Simulation summary

barium tantalum oxide Ba₂Ta₂O₇ (Imma, #74), +2.25% biaxial strain in the (010) plane, other dimensions held by HSE06@PBE → calculated band gap 4.75 eV
zirconium palladium selenide ZrPdSe₄ (P2/m, #10) by rev-vdW-DF2 → mass density 6.291 g/cm³, mean nearest-neighbor separation 2.599 Å, lattice parameter a 5.883 Å, b-axis length 3.771 Å, c 6.114 Å, interaxial angle β in the conventional cell 92.24 deg
GeSi₇C₈ (P3m1, #156), +1.5% uniaxial strain along [0001] by PET-OMAD-S (machine-learned potential) → E_strain 3.637 meV atom⁻¹, σ_uniaxial (tensile > 0) 7.293 GPa
Mn-Ir-Al compound MnIrAl₂ (P4/mmm, #123) by SevenNet-0 (machine-learned potential) → K_0 179 GPa